formula & space group & method & result \\
\hline
monoclinic BiBa₆Te₂At₃ & C2/m & r²SCAN+rVV10 & mean Bader basin volume (Ba) 31.5 Å³; mean Bader basin volume (Bi) 60.9 Å³; mean Bader basin volume (Te) 55.6 Å³; mean Bader basin volume (At) 59.0 Å³ \\
monoclinic thallium indium uranium chloride (TlIn₂UCl₈) & P2/m & r²SCAN+rVV10 shifted to the HSE06 gap & calculated onset above band gap 0.02 eV; onset of direct absorption at 10 per μm 1.34 eV; direct absorption at 589 nm 6.7 per μm; efficiency of an ideal solar cell 0.5 μm thick by direct absorption 31.6 % \\